| Crystal | Case | Method | Remark | Maxwell-averaged electron ionisation rate coefficient ⟨σv⟩ at Te = 2 eV [m³/s] | Maxwell-averaged electron ionisation rate coefficient ⟨σv⟩ at Te = 3 eV [m³/s] | Maxwell-averaged electron ionisation rate coefficient ⟨σv⟩ at Te = 5 eV [m³/s] | Maxwell-averaged electron ionisation rate coefficient ⟨σv⟩ at Te = 10 eV [m³/s] |
|---|---|---|---|---|---|---|---|
| gaseous InMe2(NMe3) | name: dimethyl(trimethylamine)indium | binary-encounter-Bethe (BEB) theory on Hartree-Fock orbitals with an ωB97M-V threshold | not checked against measurements | 1.7e-15 | 7.8e-15 | 3.5e-14 | 1.5e-13 |
| gaseous ClCN | name: cyanogen chloride | binary-encounter-Bethe (BEB) theory on Hartree-Fock orbitals with an ωB97M-V threshold | not checked against measurements | 5.5e-17 | 6.3e-16 | 5.4e-15 | 3.4e-14 |
| gaseous FeI(CO)4 | name: tetracarbonyliodoiron | binary-encounter-Bethe (BEB) theory on Hartree-Fock orbitals with an ωB97M-V threshold | not checked against measurements; Hartree-Fock's electronic state may differ from DFT's | 6.5e-16 | 4.3e-15 | 2.4e-14 | 1.1e-13 |
| gaseous GeH(OH) | name: hydrido(hydroxo)germanium | binary-encounter-Bethe (BEB) theory on Hartree-Fock orbitals with an ωB97M-V threshold | not checked against measurements | 2.6e-16 | 1.8e-15 | 9.8e-15 | 4.5e-14 |
| gaseous HOCO | name: hydroxyformyl radical | binary-encounter-Bethe (BEB) theory on Hartree-Fock orbitals with an ωB97M-V threshold | not checked against measurements | 4.6e-17 | 4.2e-16 | 3.3e-15 | 2.2e-14 |
| gaseous Sn(SiCl3)Cl3 | name: trichloro(trichlorosilyl)tin | binary-encounter-Bethe (BEB) theory on Hartree-Fock orbitals with an ωB97M-V threshold | not checked against measurements | 2.8e-16 | 3.1e-15 | 2.5e-14 | 1.5e-13 |
| gaseous HfCl3(OCH2CF3) | name: trichloro(2,2,2-trifluoroethoxo)hafnium | binary-encounter-Bethe (BEB) theory on Hartree-Fock orbitals with an ωB97M-V threshold | not checked against measurements; Hartree-Fock's electronic state may differ from DFT's | 1.6e-16 | 1.9e-15 | 1.7e-14 | 1.1e-13 |
| gaseous ZnH(NH2) | name: amidohydridozinc | binary-encounter-Bethe (BEB) theory on Hartree-Fock orbitals with an ωB97M-V threshold | not checked against measurements | 2.1e-16 | 1.5e-15 | 9e-15 | 4.3e-14 |